Simulation summary

the Σ3 (112)[1-10] symmetric tilt grain boundary in CsCl-type RhAl by r2SCAN meta-GGA → min. Al-Al interatomic distance, d_min 2.68 Å, min. Al-Rh interatomic distance, d_min 2.50 Å, min. Rh-Rh interatomic distance, d_min 2.75 Å
Σ3 (110) twist grain boundary in fcc Al by r2SCAN meta-GGA → min. Al-Al interatomic distance, d_min 2.66 Å
the Σ41 (443)[1-10] symmetric tilt grain boundary in CsCl-type RuAl by r2SCAN meta-GGA → min. Al-Al interatomic distance, d_min 2.54 Å, min. Al-Ru interatomic distance, d_min 2.36 Å, min. Ru-Ru interatomic distance, d_min 2.29 Å
the Σ5 (430)/(100)[001] asymmetric tilt grain boundary in CsCl-type IrAl by r2SCAN meta-GGA → min. Al-Al interatomic distance, d_min 2.60 Å, min. Al-Ir interatomic distance, d_min 2.43 Å, min. Ir-Ir interatomic distance, d_min 2.62 Å
Σ31 (7-32)[11-2] symmetric tilt grain boundary in CsCl-type NiAl by r2SCAN meta-GGA (remark: a lower structure may exist) → min. Al-Al interatomic distance, d_min 2.73 Å, min. Al-Ni interatomic distance, d_min 2.27 Å, min. Ni-Ni interatomic distance, d_min 2.37 Å